Simulation summary

- hexagonal TaSi₂ (No. 180), Rh in solid solution, rich limits from the elemental reference phases or the onset of spontaneous vacancy formation, neglecting secondary compound phases: optB86b-vdW on r2SCAN geometries (remark: the same calculation in r2SCAN missed its lab check; this route is in doubt) equilibrium activation energy of diffusion by Ta vacancies, from its most stable site (Ta-rich) 9.14 eV, equilibrium activation energy of diffusion by Ta vacancies, from its most stable site (Si-rich) 6.77 eV